Computed values

DFT (r2SCAN) run on Ge1 N2 Sr1 (I-42d) finished: net magnetic moment = 0.00 μB/atom
r²SCAN+D4 run on Bi2 Ir3 Sb1 Ti3 (P3m1) finished: net magnetic moment = 0.00 μB/atom
hybrid DFT (HSE06) run on As1 B1 O6 Ti1 (Ima2) finished: net magnetic moment = 0.00 μB/atom
r²SCAN+rVV10 run on Ir1 Se2 Tl1 (R-3m) finished: net magnetic moment = 0.00 μB/atom
DFT (PBEsol) run on Co1 Ti1 (Pm-3m) (remark: the magnetic order is undecided) finished: net magnetic moment = 0.36 μB/atom
DFT (r2SCAN) run on YPtSi2 (Immm) finished: net magnetic moment = 0.00 μB/atom
DFT (r2SCAN) run on Ga1 Ge1 Np1 (Cc) (remark: the magnetic order is undecided) finished: net magnetic moment = 1.34 μB/atom
DFT (r2SCAN) run on CaReF6 (Fm-3m) finished: net magnetic moment = 0.00 μB/atom
DFT (r2SCAN) run on TiCu3 (Pmmn) finished: net magnetic moment = 0.00 μB/atom
DFT (PBE) run on yttrium chloride (YCl3) (C2/m) finished: net magnetic moment = 0.00 μB/atom
DFT (r2SCAN) run on magnesium carbonate (MgCO3) (P2_13) finished: net magnetic moment = 0.00 μB/atom
DFT (PBE) run on Al1 Co2 Mn1 (Fm-3m) finished: net magnetic moment = 1.00 μB/atom; vs measured: saturation moment per atom 1 μB
DFT (r2SCAN) run on Ba2 H5 Ni1 (Pmn2_1) finished: net magnetic moment = 0.00 μB/atom
DFT (PBE) run on CsHIF7 (P-1) finished: net magnetic moment = 0.00 μB/atom
DFT (PBE) run on Bi1 Cl1 Cs4 (I4_1/a) finished: net magnetic moment = 0.00 μB/atom
r²SCAN+rVV10 run on F3 In1 Mg1 (Pm-3m) finished: net magnetic moment = 0.00 μB/atom
DFT (PBE) run on K2MnP (P4/nmm) finished: net magnetic moment = 0.00 μB/atom
DFT (PBE) run on Li4OsO6 (C2/m) finished: net magnetic moment = 0.00 μB/atom
DFT (r2SCAN) run on Te8 U1 Zr1 (P4/mcc) (remark: the magnetic order is undecided) finished: net magnetic moment = 0.20 μB/atom
r²SCAN+D4 run on germane (GeH4) (Immm) finished: net magnetic moment = 0.00 μB/atom
DFT (r2SCAN) run on Ge2 Np1 Pt2 (Cmce) finished: net magnetic moment = 0.00 μB/atom
DFT (r2SCAN) run on K1 La1 O4 Tc1 (Cmcm) finished: net magnetic moment = 0.00 μB/atom
DFT (r2SCAN) run on C15 YNi2 finished: net magnetic moment = 0.00 μB/atom
DFT (PBE) run on Tl4SnTe3 (I4/mcm) finished: net magnetic moment = 0.00 μB/atom